First-principles data

According to PBEsol on HSE06 geometries, a lithium–sulfur defect pair (LiGa–SN) in GaN (charge 0, spin 1/2, about Cs symmetry, nucleus: Ga with 4 N at 1.93 to 1.94 Å, 1.94 Å from the atom with the most spin, mean of 2 alike) (remark: the isotropic part lacks core polarization) has a ⁶⁹Ga isotropic hyperfine coupling of -71.6 MHz and a ⁶⁹Ga anisotropic hyperfine parameter b (A∥ = a + 2b) of 1.92 MHz. At the HSE06 level, Os on Ga's site in beta-Ga2O3 [C2/m] (charge +1, spin 1, on the Ga site with 6 O at a mean 2.00 Å, about Cs symmetry, nucleus: Ga with 4 O at 1.82 to 1.90 Å, 3.36 Å from the atom with the most spin) (remark: the isotropic part lacks core polarization) shows a ⁶⁹Ga isotropic hyperfine coupling of 23.1 MHz and a ⁶⁹Ga anisotropic hyperfine parameter b (A∥ = a + 2b) of 1.80 MHz.